Calculated properties

Si(100)-2×1 covered by NH₂ and H (one each per dimer), same-side NH₂ arrangement along the dimer row, reaction N-H* + SiH2Cl2 → N-SiH2Cl* + HCl (first ligand exchange), 1.18 nm² slab cell by ωB97M-V//r2SCAN+rVV10 (remark: not checked against measurements) → reactant adsorption energy (negative if bound) -0.37 eV, reaction energy after desorption of the gaseous product, relative to the separated reactants 0.04 eV, ΔE_rxn from the separated reactants to the separated products, at the most favourable site found -0.02 eV, energy of reaction from isolated reactants to adsorbed products, before any product desorbs -0.18 eV, ΔE_des of the gaseous product 0.22 eV
α-cristobalite SiO₂(101) slab terminated by 4.9 single Si–OH groups per nm² of surface, etch step (*O)3SiH + HCl(g) → (*O)2SiHCl + *OH (HCl breaking the Si-O back bond), periodic slab with a lateral area of 1.63 nm² by RPBE//r2SCAN+rVV10 (remark: not checked against measurements) → E_ads of the reactant (negative if bound) -0.17 eV, product energy minus the sum of the isolated reactant energies 1.17 eV, ΔEr for the best of the sites examined (separated reactants to product) 0.50 eV
Si₀.₅Ge₀.₅(100)-(2×1), with one F on each dimer atom, etch step (*Ge)(*Si)SiF2 + HF(g) → (*Si)SiF3 + *GeH (HF breaking the Si-Ge back bond; once the site has reacted with 1 F2), one Si at the site starts with bonds of 1.59 and 1.59 Å to F, 2.34 Å to another Si and 2.38 Å to Ge, simulation cell of 1.22 nm² by RPBE//r2SCAN+rVV10 (remark: not checked against measurements; one random arrangement of the alloy) → reactant adsorption energy before reaction (negative means binding) -0.08 eV, reaction energy with the separated reactants as the zero of energy -0.44 eV
β-Si₃N₄(0001) with a mixed termination of 6.0 NH₂ nm⁻² and 6.0 NH nm⁻², etch step (*N)2(*NH)Si(OH) + H2O(g) → (*N)2Si(OH)2···*NH2 (H2O adding across the Si-N back bond (to *NH), with a neighbouring group of the surface as the proton's relay), periodic slab with a lateral area of 1.50 nm² by RPBE//r2SCAN+rVV10 (remark: not checked against measurements) → E_ads of the reactant (negative if bound) -0.25 eV, product energy minus the sum of the isolated reactant energies 1.73 eV
(000-1) face of 4H-SiC terminated by hydrogen, reaction SiH4(g) + H* → SiH3* + H2(g) (exchange with a surface group; the molecule's Si atom gives one of its own H atoms to the leaving group, and takes the surface's) at a surface C atom, periodic cell with a 0.98 nm² cross section by r2SCAN+rVV10 (remark: not checked against measurements) → E_ads before reaction (negative = bound) -0.16 eV, ΔE from infinitely separated reactants to infinitely separated products -0.20 eV, E(adsorbed products before desorption) − E(separated reactants) -0.23 eV, energy required to desorb the gaseous product 0.04 eV